BaPdO3 [No. 194] / vdW-DF3-opt2 (remark: without LO-TO splitting) / maximum zone-center phonon frequency (no LO-TO splitting) 581 cm⁻¹